[vdW-DF-cx] Ga3As2Sb (space group P3m1) (remark: doubtful: it includes the strain energy of another functional's geometry): E_form = -0.23 eV atom⁻¹
[r2SCAN] SrAl2TiO6 (space group I-42m): V/N = 9.9 Å³/atom